Formula	Symmetry	System	Theory	Isotropic ¹⁷O hyperfine constant A_iso [MHz]	A_dip(¹⁷O) (A∥ = A_iso + 2A_dip) [MHz]	¹⁷O nuclear quadrupole coupling e²Qq/h [MHz]	Site spin magnetisation (Voronoi-cell integration) [electrons]
baddeleyite-type HfO2	-	W_Hf center, charge +1, spin 1/2, about C1 symmetry, nucleus: O with 1 W at 1.91 Å and 2 Hf at 2.15 to 2.19 Å, 1.91 Å from the atom with the most spin	DD-PBE0 on HSE06 geometries	3.50	-6.01	2.65	0.031
α-quartz SiO2	P3221	P on O's site, charge 0, spin 1/2, about C1 symmetry, nucleus: O with 2 Si at 1.61 to 1.62 Å, 3.35 Å from the atom with the most spin	DD-PBE0 on HSE06 geometries	-9.38	-1.56	-5.54	0.021